Calculated properties

According to r2SCAN, VNi3Se4 (P-43m) has a unit cell dimension a of 5.397 Å, a volumetric mass density of 5.733 g/cc and a mean NN distance of 2.338 Å.

At the r2SCAN level, tetragonal zirconium tantalum nickel germanide (ZrTaNi$_{2}$Ge$_{4}$) (No. 99) shows a unit cell dimension a of 3.721 Å, a c lattice constant of 8.904 Å, a volumetric mass density of 9.161 g/cc, a mean NN distance of 2.532 Å, a minimum distance from Ge to its nearest neighbors of 2.357 Å and a d$_{max}$ from Ge to its first coordination shell of 2.866 Å.

According to PBEsol, tetragonal Mn-Fe-Pt-Ni compound MnFe$_{2}$Pt$_{2}$Ni$_{5}$ (No. 99) has a unit cell dimension a of 2.615 Å, a c lattice constant of 17.42 Å, a volumetric mass density of 11.86 g/cc and a mean NN distance of 2.506 Å.

According to r2SCAN, a free-standing 2D crystal of InGa$_{2}$TeSe$_{2}$ (+3% in-plane uniaxial strain perpendicular to the shortest lattice vector) has a unit cell dimension a of 3.928 Å, a unit-cell parameter b of 21.18 Å, a mean NN distance of 2.549 Å, a height difference Δz between the highest and lowest atoms of 5.257 Å, a minimum distance from Te to its nearest neighbors of 2.641 Å and a d$_{max}$ from Te to its first coordination shell of 2.809 Å.

At the r2SCAN+rVV10 level, orthorhombic molybdenum trioxide (No. 63) (-1% uniaxial strain parallel to [010]) shows a unit cell dimension a of 3.750 Å, a unit-cell parameter b of 13.82 Å, a c lattice constant of 3.738 Å, a volumetric mass density of 4.936 g/cc, a mean NN distance of 1.793 Å and a minimum distance from Mo to its nearest neighbors of 1.669 Å. As measured, unstrained MoO3 (Pnma) has a density of 4.696 g/cm³ (299 K).

At the r2SCAN level, tetragonal Nb-Ru compound Nb$_{5}$Ru (No. 123) shows a unit cell dimension a of 3.239 Å, a c lattice constant of 9.813 Å, a volumetric mass density of 9.123 g/cc, a mean NN distance of 2.803 Å, a minimum distance from Ru to its nearest neighbors of 2.777 Å and a d$_{max}$ from Ru to its first coordination shell of 2.777 Å.

According to r2SCAN, Ti5Cu6Al (Immm) (+1.6% biaxial strain in the (010) plane) has a unit cell dimension a of 4.266 Å, a unit-cell parameter b of 6.297 Å, a c lattice constant of 12.67 Å, a volumetric mass density of 6.320 g/cc, a mean NN distance of 2.562 Å and a minimum distance from Ti to its nearest neighbors of 2.580 Å.

According to r2SCAN, triclinic Na$_{4}$Li$_{4}$HfSnO$_{8}$ (No. 2) has a unit cell dimension a of 5.693 Å, a unit-cell parameter b of 6.335 Å, a c lattice constant of 6.370 Å, a volumetric mass density of 4.267 g/cc and a mean NN distance of 2.036 Å.